Calculated properties

- cubic titanium(IV) sulfide in Fd-3m, +6.75% shear deformation between [110] and [001]: GGA-PBEsol E(ε) − E(0) 10.57 meV per atom, shearing stress 2.682 GPa
- β-NaFeO2-type magnesium silicon nitride, under uniaxial strain of +2.4% in the [100] direction: GGA-PBEsol E(ε) − E(0) 4.534 meV per atom, applied uniaxial stress (σ > 0 for tension) 5.757 GPa
- Cu2Sb-type MnAlGe in P4/nmm, +2% biaxial strain in the (110) plane: HSE (remark: doubtful) E(ε) − E(0) 7.406 meV per atom, ⟨σ∥⟩ (tension positive) 3.320 GPa
- rhombohedral Ba3Sb2O8 in R-3m, biaxially strained by -2.4% in the (0001) plane: LDA E(ε) − E(0) 7.489 meV per atom, ⟨σ∥⟩ (tension positive) -2.923 GPa
- tetragonal ordered Ge0.25Si0.75 in I-42d, under uniaxial strain of +3% in the [100] direction: Tersoff (force field) E(ε) − E(0) 5.749 meV per atom, applied uniaxial stress (σ > 0 for tension) 3.007 GPa
- monoclinic Rb2CuAgZn2Se4 in C2/m, under uniaxial strain of -1.6% in the [100] direction: MACE-MPA-0+D3(BJ) (machine-learned potential) E(ε) − E(0) 0.737 meV per atom, applied uniaxial stress (σ > 0 for tension) -0.560 GPa
- Sc6Bi2SbS3 in C2/m, +1.6% uniaxial strain along [010]: MACE-MPA-0 (machine-learned potential) E(ε) − E(0) 1.279 meV per atom, applied uniaxial stress (σ > 0 for tension) 1.191 GPa
- orthorhombic InAlPAs in Pmm2, biaxially strained by -3.6% in the (010) plane: MACE-MPA-0+D3(BJ) (machine-learned potential) E(ε) − E(0) 28.94 meV per atom, ⟨σ∥⟩ (tension positive) -5.336 GPa
- kawazulite (Bi2Te2Se), +3.6% shear deformation between [11-20] and [1-100]: LDA E(ε) − E(0) 3.815 meV per atom, shearing stress 1.100 GPa
- zinc-blende mercuric telluride, biaxially strained by -2.4% in the (001) plane: LAK E(ε) − E(0) 4.710 meV per atom, ⟨σ∥⟩ (tension positive) -0.899 GPa
- tetragonal scandium zirconium tantalum oxide ScZrTaO6 in P42nm, (001) in-plane biaxial strain of +2.4%, no out-of-plane cell relaxation: r²SCAN+rVV10 E(ε) − E(0) 18.96 meV per atom, ⟨σ∥⟩ (tension positive) 9.858 GPa
- orthorhombic GaAl3PAs3 in Amm2, biaxially strained by +1.5% in the (001) plane: r²SCAN E(ε) − E(0) 3.765 meV per atom, ⟨σ∥⟩ (tension positive) 1.806 GPa
- cubic cadmium(II) selenide in F-43m, (110) in-plane biaxial strain of -3%, no out-of-plane cell relaxation: bond-order (force field) E(ε) − E(0) 22.26 meV per atom, ⟨σ∥⟩ (tension positive) -4.703 GPa
- tetragonal ordered In0.5Al0.5P in I-42d, biaxially strained by -3% in the (001) plane: rVV10 E(ε) − E(0) 14.52 meV per atom, ⟨σ∥⟩ (tension positive) -3.400 GPa
- trigonal lithium thallium zirconium fluoride LiTlZrF6 in P312, biaxially strained by +1.5% in the (0001) plane: GGA-PBEsol E(ε) − E(0) 1.191 meV per atom, ⟨σ∥⟩ (tension positive) 0.733 GPa
- monoclinic tungsten aluminum oxide WAlO4 in C2/m, +1.5% shear deformation between [100] and [010]: GGA-PBEsol E(ε) − E(0) 1.012 meV per atom, shearing stress 2.182 GPa
- tetragonal cerium iron germanide CeFeGe3 in I4mm, [001] axis strained by +2%, remaining dimensions unchanged: rSCAN E(ε) − E(0) 3.224 meV per atom, applied uniaxial stress (σ > 0 for tension) 3.513 GPa
- monoclinic ordered Cd0.25Hg0.75O in Pm, (010) in-plane biaxial strain of +2%, no out-of-plane cell relaxation: PET-MAD-S 1.6+D3(BJ) (machine-learned potential) E(ε) − E(0) 6.623 meV per atom, ⟨σ∥⟩ (tension positive) 3.229 GPa
- trigonal MoSiGe in P3212, biaxially strained by +1.5% in the (0001) plane: GGA-PBEsol E(ε) − E(0) 7.052 meV per atom, ⟨σ∥⟩ (tension positive) 5.208 GPa
- LaGe5 in Immm, +1.5% biaxial strain in the (100) plane: PET-OMat-S (machine-learned potential) E(ε) − E(0) 3.240 meV per atom, ⟨σ∥⟩ (tension positive) 1.643 GPa
- orthorhombic Si2CN4 in Aea2, biaxially strained by -1% in the (001) plane: r²SCAN+D4 E(ε) − E(0) 2.974 meV per atom, ⟨σ∥⟩ (tension positive) -3.526 GPa
- tetragonal intermetallic VNi6Bi in P4/mmm, biaxially strained by -2% in the (001) plane: N12 E(ε) − E(0) 7.450 meV per atom, ⟨σ∥⟩ (tension positive) -5.174 GPa
- trigonal magnesium cadmium mercury telluride MgCdHg4Te6 in P3m1, biaxially strained by +0.5% in the (0001) plane: r²SCAN E(ε) − E(0) 0.411 meV per atom, ⟨σ∥⟩ (tension positive) 0.360 GPa
- L12 TaRh3, under uniaxial strain of -2.4% in the [001] direction: PET-OMAD-S (machine-learned potential) E(ε) − E(0) 7.691 meV per atom, applied uniaxial stress (σ > 0 for tension) -7.157 GPa
- wurtzite-derived zinc silicon nitride, +1.8% shear deformation between [001] and [100]: r²SCAN E(ε) − E(0) 1.056 meV per atom, shearing stress 1.830 GPa
- BaSrCa2O2Te2 in P3m1, +3.6% biaxial strain in the (0001) plane, other dimensions held: r²SCAN E(ε) − E(0) 18.99 meV per atom, ⟨σ∥⟩ (tension positive) 2.630 GPa
- orthorhombic cesium bismuth fluoride CsBi2F7 in Cmmm, [001] axis strained by +1.5%, remaining dimensions unchanged: r²SCAN E(ε) − E(0) 1.842 meV per atom, applied uniaxial stress (σ > 0 for tension) 1.996 GPa
- half-Heusler TiIrSb, under uniaxial strain of -2.4% in the [110] direction: r²SCAN E(ε) − E(0) 6.809 meV per atom, applied uniaxial stress (σ > 0 for tension) -4.560 GPa
- hexagonal ordered Mg0.5Zn0.5O in P-6m2, under uniaxial strain of +2.4% in the [1-100] direction: rigid-ion Morse (force field) E(ε) − E(0) 1.249 meV per atom, applied uniaxial stress (σ > 0 for tension) 1.620 GPa
- Al2NP in R3m, -3.6% biaxial strain in the (0001) plane: LDA E(ε) − E(0) 25.53 meV per atom, ⟨σ∥⟩ (tension positive) -6.781 GPa
- trigonal ordered Mg0.25Cd0.75S in P3m1, under uniaxial strain of +1.5% in the [0001] direction: r²SCAN E(ε) − E(0) 1.147 meV per atom, applied uniaxial stress (σ > 0 for tension) 1.006 GPa
- rhombohedral Pb3SnSe3Te in R3m, (0001) in-plane biaxial strain of -3%, no out-of-plane cell relaxation: r²SCAN E(ε) − E(0) 20.05 meV per atom, ⟨σ∥⟩ (tension positive) -3.743 GPa